Simulation summary

formula  system  functional  ground-state partial charge on cadmium from Bader analysis [e]
GaP  complex formed by a Ga monovacancy and Cd on the Ga site, charge -2, atom: Cd with 4 P at 2.50 to 2.76 Å, part of the defect  r2SCAN  0.63